{"compound": "CuAlSe2", "space_group": "P42/m", "method": "r2SCAN+D3(BJ)", "E − E(I-42d) [meV atom⁻¹]": 148.7}
{"compound": "GeS2", "space_group": "Pa-3", "method": "MS2", "remark": "doubtful: it includes the strain energy of another functional's geometry", "E − E(I-42d) [meV atom⁻¹]": 422.1}